scalar-relativistic MP2 predicts that the B + Ir system (two neutral atoms in free space) (state: lowest found, energy reference: free atoms) (remark: not checked against measurements) has a V(r = 0.5 Å) of 595.2 eV and a V(r = 0.6 Å) of 331.9 eV.
LAK gives low-temperature LaIr2Si2 (r2SCAN-relaxed structure) an average carrier speed at the Fermi level of 6.72 ×10⁵ m/s.
r2SCAN+rVV10 predicts that the etch step (*Si)3SiF + Cl(g) → (*Si)2SiClF + *Si• (Cl• breaking the Si-Si back bond) on Si(111) with one F bonded to every outermost Si atom (1.15 nm² supercell) (remark: this method missed its lab check on barriers; a barrierless path may exist; its electronic state is in doubt; semilocal DFT tends to lower or remove radicals' barriers; the saddle may be that of another motion; without the halogen atom's spin-orbit coupling) has an apparent activation barrier relative to the separated reactants of -1.31 eV.
r2SCAN+rVV10 predicts that wurtzite Al0.75Sc0.25N with 8.33% La on the cation sublattice ((0001)-oriented film at 0% biaxial strain, single Al32Sc12La4N48 special quasirandom structure) has a mean Bader charge on Al atoms of 2.49 e, a mean Bader charge on La atoms of 1.79 e, a mean Bader charge on Sc atoms of 1.88 e and a mean Bader charge on N atoms of -2.28 e.